DFT results

| Compound | Case | Theory | Remark | ΔG<sub>rxn</sub> (25 °C, each gas at 1 bar) [eV] | ΔG<sub>rxn</sub> (400 °C, each gas at 1 bar) [eV] | ΔG<sub>rxn</sub> (900 °C, each gas at 1 bar) [eV] |
|---|---|---|---|---|---|---|
| amorphous Si<sub>40</sub>O<sub>40</sub>N<sub>18</sub>C<sub>10</sub>H<sub>14</sub> cell representing SiOCN with 11 at.% H | reaction Si-N + HBr → Si-Br + H-N of one molecule with one Si-N bond, one representative 1.73 Å bond, attacked Si coordinated by 3 O and 1 N, leaving N by 3 Si at 115° and 122° to that bond | r2SCAN+rVV10 | this method missed its lab check on reaction energies; the glass is a bond-switching model | 1.20 | 1.78 | 2.54 |
| phosphosilicate glass (PSG) with P:Si = 1:8 (Si<sub>32</sub>P<sub>4</sub>O<sub>74</sub> model) | reaction P=O + H2 → P(H)-OH of one molecule with one P=O bond, at a 1.45 Å bond chosen as representative, where the P under attack has four O neighbors at 1.45, 1.55, 1.58 and 1.58 Å and the O of the double bond is bonded to 1 P | r2SCAN+rVV10 | this method missed its lab check on reaction energies; the glass is a bond-switching model | 1.30 | 1.80 | 2.47 |
| amorphous LaAlO3 | reaction La-O + CH3OH → La-OCH3 + H-O of one molecule with one La-O bond, at one 2.37 Å bond picked for a low product, with the attacked La bonded to 6 O, and the leaving O to 4 La at angles of 96°, 115° and 138° to the bond | r2SCAN+rVV10 | this method missed its lab check on reaction energies; a learned potential made the glass; other bonds change too; the search is unsure in glasses with a metal; the molecule splits at another bond first; the attacked bond doesn't fully break | -0.67 | 0.10 | 1.09 |
| La<sub>2</sub>Hf<sub>2</sub>O<sub>7</sub> glass | reaction La-O + NH3 → La-NH2 + H-O of one molecule with one La-O bond, for cleavage of one typical La–O bond of length 2.55 Å, La center bound to 8 O, departing O bound to 1 Hf and 3 La, angles at O of 101°, 111° and 115° to the bond | r2SCAN+rVV10 | this method missed its lab check on reaction energies; a learned potential made the glass; other bonds change too; the search is unsure in glasses with a metal; the attacked bond doesn't fully break; includes a lasting rearrangement of the glass | 1.72 | 2.30 | 3.03 |
| ZrSiO<sub>4</sub> glass | reaction Si-O + H2 → Si-H + H-O of one molecule with one Si-O bond, at a representative 1.67 Å Si–O bond, with the attacked Si coordinated by 4 O, and the leaving O by 1 Si and 2 Zr at 126° and 129° to that bond | r2SCAN+rVV10 | this method missed its lab check on reaction energies; a learned potential made the glass; the search is unsure in glasses with a metal | 2.56 | 3.06 | 3.74 |
| a-SiC:H with 42 at.% H (modeled as Si<sub>40</sub>C<sub>44</sub>H<sub>60</sub>) | reaction Si-C + H2S → Si-SH + H-C of one molecule with one Si-C bond, for cleavage of one typical Si–C bond of length 1.88 Å, Si center bound to 4 C, departing C bound to 2 H and 2 Si, angles at C of 107°, 108° and 111° to the bond | r2SCAN+rVV10 | this method missed its lab check on reaction energies; the glass is a bond-switching model | 2.36 | 3.02 | 3.87 |
| Ga<sub>2</sub>O<sub>3</sub> glass | reaction Ga-O + NH3 → Ga-NH2 + H-O of one molecule with one Ga-O bond, single 1.78 Å bond picked for low TS energy, attacked Ga 4-fold coordinated by O, leaving O 2-fold coordinated by Ga, bond angle at that O 140° | r2SCAN+rVV10 | this method missed its lab check on reaction energies; a learned potential made the glass; other bonds change too; the search is unsure in glasses with a metal; the attacked bond doesn't fully break | -0.01 | 0.66 | 1.51 |
| a-BN with sp² hybridization | reaction B-N + H2S → B-SH + H-N of one molecule with one B-N bond, one bond selected for low E<sub>TS</sub>, r = 1.41 Å, CN(attacked B) = 3 N, CN(leaving N) = 3 B, θ(B–N–B) = 112° and 123° relative to the bond | r2SCAN+rVV10 | this method missed its lab check on reaction energies; the glass is a bond-switching model; other bonds change too; the attacked bond doesn't fully break | 0.83 | 1.52 | 2.40 |